Calculated properties

## bare TiN(100), reaction Ru(EtCp)2 → C14H17Ru* + H* (by C-H scission, on the surface's metal atoms; Ru(EtCp)2 = bis(ethylcyclopentadienyl)ruthenium) at a full inhibitor layer of butanoic acid (bound by nPrCOOH → C4H7O2* + ½ H2; 5.6 per nm²), 1.78 nm² cell, gas at 10 Pa
transition-state theory on r²SCAN+rVV10 results
remark: not checked against measurements; from a constrained structure, not a true saddle; with estimated vibrations
Arrhenius activation energy at 250 °C, relative to the adsorbed state: 4.57 eV
log10 of the attempt frequency for reaction from the adsorbed state in s⁻¹ at 250 °C: 13.5
decadic logarithm of the rate coefficient in s⁻¹ for reaction out of the adsorbed state at 250 °C: -30.5
log10 of the reaction probability at 250 °C: -43.8

## W (110), bare, reaction Ta(NtBu)(NMe2)3 → C10H26N4Ta* + H* (by C-H scission; Ta(NtBu)(NMe2)3 = (tert-butylimido)tris(dimethylamido)tantalum) at a full inhibitor layer of aniline (bound by aniline → C6H6N* + ½ H2; 2.7 per nm²), less one molecule per cell,, 1.48 nm² cell, gas at 10 Pa
transition-state theory on optB88-vdW//r²SCAN+rVV10 results
remark: not checked against measurements; its electronic state is in doubt; with estimated vibrations
Arrhenius activation energy at 250 °C, relative to the adsorbed state: 0.55 eV
decadic logarithm of the rate coefficient in s⁻¹ for reaction out of the adsorbed state at 250 °C: 3.8

## Ru (0001), bare, reaction Ru(acac)2(CO)2 → Ru(acac)2(CO)* + CO* (Ru(acac)2(CO)2 = bis(acetylacetonato)dicarbonylruthenium) at a full inhibitor layer of acetylacetone (enol) (bound by Hacac → C5H7O2* + ½ H2; 2.5 per nm²), less one molecule per cell,, 1.57 nm² cell, gas at 10 Pa
transition-state theory on rev-vdW-DF2//r²SCAN+rVV10 results
remark: not checked against measurements; with estimated vibrations
Arrhenius activation energy at 250 °C, relative to the adsorbed state: 0.43 eV
decadic logarithm of the rate coefficient in s⁻¹ for reaction out of the adsorbed state at 250 °C: 9.0
lg(k_rev/s⁻¹), T = 250 °C: 11.0
log10 of the forward turnover frequency in s⁻¹ at 250 °C, neglecting the reverse reaction: 4.1

## a-HfO2 with an OH site density of 6.7 sites/nm², reaction O-H* + Y(MeCp)3 → O-Y(MeCp)2* + MeCpH (Y(MeCp)3 = tris(methylcyclopentadienyl)yttrium) at a full inhibitor layer of (dimethylamino)trimethylsilane (bound by SiMe3(NMe2) + H* → SiC3H9* + C2H7N; 2.5 per nm²), 1.19 nm² cell, gas at 10 Pa
transition-state theory on optB88-vdW//r²SCAN+rVV10 results
remark: not checked against measurements; a surface atom is drawn up, over an unknown barrier; an unconfirmed saddle; one patch of a glass that a learned potential made; with estimated vibrations
Arrhenius activation energy at 250 °C, relative to the adsorbed state: 2.24 eV
decadic logarithm of the rate coefficient in s⁻¹ for reaction out of the adsorbed state at 250 °C: -10.5
lg(k_rev/s⁻¹), T = 250 °C: 7.0
log10 of the reaction probability at 250 °C: -18.1

## Cu (111), bare, reaction SiH2(NEt2)2 → C8H21N2Si* + H* (by C-H scission; SiH2(NEt2)2 = bis(diethylamino)silane) at a full inhibitor layer of butanethiol (bound by BuSH → C4H9S* + ½ H2; 6.1 per nm²), 1.48 nm² cell, gas at 10 Pa
transition-state theory on optB88-vdW//r²SCAN+rVV10 results
remark: not checked against measurements; a surface atom is drawn up, over an unknown barrier; from a constrained structure, not a true saddle; with estimated vibrations
Arrhenius activation energy at 250 °C, relative to the adsorbed state: 3.06 eV
decadic logarithm of the rate coefficient in s⁻¹ for reaction out of the adsorbed state at 250 °C: -17.3
log10 of the reaction probability at 250 °C: -30.5

## Mo (110), bare, reaction [C4H9S]* + Si(OH)(OtBu)3 → OH* + [C4H9S]Si(OtBu)3 (Si(OH)(OtBu)3 = tris(tert-butoxy)(hydroxy)silane) at a full inhibitor layer of butanethiol (bound by BuSH → C4H9S* + ½ H2; 5.9 per nm²), 1.54 nm² cell, gas at 10 Pa
transition-state theory on r²SCAN+rVV10 results
remark: not checked against measurements; a surface atom is drawn up, over an unknown barrier; an inhibitor lifts off the surface, over an unknown barrier; from a constrained structure, not a true saddle; with estimated vibrations
Arrhenius activation energy at 250 °C, relative to the adsorbed state: 9.01 eV
log10 of the attempt frequency for reaction from the adsorbed state in s⁻¹ at 250 °C: 12.2
decadic logarithm of the rate coefficient in s⁻¹ for reaction out of the adsorbed state at 250 °C: -74.7
log10 of the reaction probability at 250 °C: -89.2

## bare Rh(111), reaction RuO4 → RuO3* + O*, 0.99 nm² cell, gas at 10 Pa
transition-state theory on rev-vdW-DF2//r²SCAN+rVV10 results
remark: this method missed its lab check on sticking probabilities; a bond of the adsorbed molecule is much longer than in the gas; a higher saddle may lie on the way; a lower path may exist; its electronic state is in doubt; r2SCAN+rVV10's magnetism here may be an artefact
Arrhenius activation energy at 250 °C, relative to the adsorbed state: 0.03 eV
decadic logarithm of the rate coefficient in s⁻¹ for reaction out of the adsorbed state at 250 °C: 12.4

## a-SiO2 with an OH site density of 4.1 sites/nm², reaction [C7H5O2]* + MoO2Cl2 → Cl* + [C7H5O2]MoO2Cl at a full inhibitor layer of benzoic acid (bound by PhCOOH + OH* → C7H5O2* + H2O; 3.4 per nm²), 1.45 nm² cell, gas at 10 Pa
transition-state theory on HSE06-D3(BJ)//r²SCAN+rVV10 results
remark: not checked against measurements; a higher saddle may lie on the way; from a constrained structure, not a true saddle; one patch of a glass that a learned potential made; the slab has a lower form; with estimated vibrations
Arrhenius activation energy at 400 °C, relative to the adsorbed state: 1.64 eV

## a-InGaZnO4 with an OH site density of 6.9 sites/nm², reaction O-H* + HfCp(NMe2)3 → O-Hf(NMe2)3* + CpH (HfCp(NMe2)3 = (cyclopentadienyl)tris(dimethylamido)hafnium), 1.16 nm² cell, gas at 10 Pa
transition-state theory on rev-vdW-DF2//r²SCAN+rVV10 results
remark: this method missed its lab check on sticking probabilities; a higher saddle may lie on the way; crowded by its periodic images; one patch of a glass that a learned potential made; the slab has a lower form
Arrhenius activation energy at 250 °C, relative to the adsorbed state: 0.72 eV
decadic logarithm of the rate coefficient in s⁻¹ for reaction out of the adsorbed state at 250 °C: 7.9
lg(k_rev/s⁻¹), T = 250 °C: 8.0
log10 of the reaction probability at 250 °C: 0.0

## dimerized Si(100)-(2×1) surface saturated with one H atom per dimer atom, reaction Si-H* + Mo(NtBu)2(NMe2)2 → Si-Mo(NtBu)2(NMe2)* + HNMe2 (Mo(NtBu)2(NMe2)2 = bis(tert-butylimido)bis(dimethylamido)molybdenum), 2.36 nm² cell, gas at 10 Pa
transition-state theory on r²SCAN+rVV10 results
remark: this method missed its lab check on sticking probabilities; a higher saddle may lie on the way
Arrhenius activation energy at 250 °C, relative to the adsorbed state: 0.54 eV
log10 of the attempt frequency for reaction from the adsorbed state in s⁻¹ at 250 °C: 13.3
decadic logarithm of the rate coefficient in s⁻¹ for reaction out of the adsorbed state at 250 °C: 8.1
log10 of the reaction probability at 250 °C: -5.9

## amorphous Al2O3 with 7.2 OH per nm², carrying the product of O-H* + Ru(EtCp)(dmpd) → O-Ru(EtCp)* + Hdmpd, reaction Ru(EtCp)* + H2 → RuH(EtCp)* + H* (with that H on an atom that held the fragment), 1.11 nm² cell, gas at 10 Pa
transition-state theory on HSE06-D3(BJ)//r²SCAN+rVV10 results
remark: not checked against measurements; a bond of the adsorbed molecule is much longer than in the gas; one patch of a glass that a learned potential made; the slab has a lower form
Arrhenius activation energy at 250 °C, relative to the adsorbed state: 0.84 eV
decadic logarithm of the rate coefficient in s⁻¹ for reaction out of the adsorbed state at 250 °C: 5.0
log10 of the forward turnover frequency in s⁻¹ at 250 °C, neglecting the reverse reaction: -4.6